Crystal & Symmetry & Theory & ρλ product along the least favorable axis [×10⁻¹⁶ Ω m²] & Degree of spin polarization of the current [%] \\
\hline
Gd$_{3}$Rh$_{2}$Ag & P4/mmm, #123 & r2SCAN meta-GGA & 18.5 & -6 \\